compound	system	method	maximum stable charge state [e]	lowest stable charge state [e]
cubic diamond (carbon)	substitutional Au dopant (AuC)	DFT-HSE06	2	-2